Within MACE-MPA-0 (machine-learned potential), a neutral Zn-on-Zr antisite (8-fold site) in Zr5ZnSb3 [P63/mcm] (36-atom cell, from the pure elements) is found to have an E_form of 1.53 eV.
Within PET-OMat-S (machine-learned potential), a neutral Ge self-interstitial in Cu4Sr2GeP3 [P-4m2, no. 115] (40-site supercell, all Δμ = 0 relative to the elemental phases) is found to have an E_form of 2.89 eV.